Simulation summary

Formula, System, Method, Remark, Arrhenius activation energy of molecular desorption (400 °C) [eV], Log10 of the rate constant of molecular desorption in s⁻¹ (250 °C), Log10 of the rate constant of molecular desorption in s⁻¹ (400 °C)
pristine Mo(110), "MoO2Br2 adsorbed on a full inhibitor layer of aniline (bound by aniline → C6H6N* + ½ H2; 2.6 per nm²), surface cell area 1.54 nm²", transition-state theory on rev-vdW-DF2//r2SCAN+rVV10, "not checked against measurements; the adsorbed precursor has a lower state, perhaps behind a barrier; the inhibitors move aside, over an unknown barrier; with estimated vibrations", 0.79, 10.6, 12.3